Compound & System & Theory & Remark & Peak cross-section of the O K-edge absorption (1st of 4 peaks) [Mb] & Peak cross-section of the O K-edge absorption (2nd of 4 peaks) [Mb] & Peak cross-section of the O K-edge absorption (3rd of 4 peaks) [Mb] & Peak cross-section of the O K-edge absorption (4th of 4 peaks) [Mb] \\
\hline
a-InGaZnO$_{4}$ at a low density of 5.53 g/cm³ & O atom (of a hydroxyl; neighbours Zn at 2.05 Å (which has 5 O), In at 2.22 Å (6 O), In at 2.25 Å (6 O); H at 0.967 Å; 0.97 Å from the defect) at interstitial H (charge +1; as a hydroxyl; nearest metals Zn at 2.6 Å, In at 2.7 Å, In at 2.8 Å, Ga at 3.2 Å and Ga at 3.2 Å), spectral broadening 1 eV, measured ZnO peak used as the energy calibration standard & r²SCAN with a full core hole & not checked against measurements; a learned potential made the glass; includes a lasting rearrangement of the glass & 1.21 & 1.08 & 1.07 & 0.46 \\